Simulation summary

Compound & Symmetry & Case & Theory & Remark & Result \\
\hline
Al3As5In2 & I-4m2 & - & DFT-PBEsol & - & lowest optical phonon at the zone centre (negative if imaginary) 46.70 cm⁻¹ \\
Nb5S6Ta & P-31m & biaxial ε_∥ = +1%, (0001) plane & DFT-PBEsol & - & lowest optical phonon at the zone centre (negative if imaginary) 106.4 cm⁻¹ \\
In2N4ScY & R3m & - & PET-OMat-S (machine-learned potential) & - & lowest optical phonon at the zone centre (negative if imaginary) 83.40 cm⁻¹ \\
AgAu3In2Pd6 & Cm & - & DFT (r2SCAN) & - & lowest optical phonon at the zone centre (negative if imaginary) 56.06 cm⁻¹ \\
Se5Zr & Cmcm & uniaxial strain ε = -1.6% along [001] & r2SCAN+D3(BJ) & doubtful & lowest optical phonon at the zone centre (negative if imaginary) -68.13 cm⁻¹ \\
BaGaLiPd & R3m & cell parameters taken from BaPdCuGa & DFT (r2SCAN) & - & lowest optical phonon at the zone centre (negative if imaginary) 41.35 cm⁻¹ \\
Ag3CrS4 & P-43m & - & hybrid DFT (HSE06) & doubtful & lowest optical phonon at the zone centre (negative if imaginary) 24.53 cm⁻¹ \\
AsLiSn & R-3m & biaxial ε_∥ = -3%, (10-10) plane & SOGGA & - & lowest optical phonon at the zone centre (negative if imaginary) 69.10 cm⁻¹ \\
BaCu2Sr & P4/mmm & - & DFT-PBEsol & - & lowest optical phonon at the zone centre (negative if imaginary) 54.24 cm⁻¹; resistivity from phonons at 300 K (in the basal plane) 32.77 μΩ cm; resistivity from phonons at 300 K (along c) 35.41 μΩ cm; electron-phonon coupling constant λ 0.579; electrons' mean free path at 300 K 4.253 nm \\
Fe2GeTa & Fm-3m & - & SevenNet-0 (machine-learned potential) & - & lowest optical phonon at the zone centre (negative if imaginary) 129.7 cm⁻¹ \\
GeHg2P4Pb & I-4 & - & DFT (r2SCAN) & - & lowest optical phonon at the zone centre (negative if imaginary) 34.67 cm⁻¹ \\
S2SnSr & P21/m & - & PET-OMAD-S (machine-learned potential) & - & lowest optical phonon at the zone centre (negative if imaginary) 40.48 cm⁻¹ \\